Simulation summary

The (010) surface of ordered Hf<sub>0.25</sub>Ti<sub>0.75</sub>O<sub>2</sub> (space group P2/c) was studied in r²SCAN, where its E<sub>surf</sub> equals 1.2 J/m².